DFT results

| compound | symmetry | method | volumetric mass density [g/cm³] | energy above the lowest-energy combination of other phases [meV per atom] | cohesive energy of the solid [eV atom⁻¹] |
|---|---|---|---|---|---|
| Ga8Al7PbAs16 | Fmm2, #42 | r2SCAN | 4.78 | 40 | 3.49 |